DFT results

Pt-doped Σ9 (221)[1-10] symmetric tilt grain boundary in bcc Mo, one solute atom per 0.89 nm² | r²SCAN (remark: this method missed its lab check) | segregation energy from a substitutional site in bulk Mo (negative if bound) (most stable site): -1.74 eV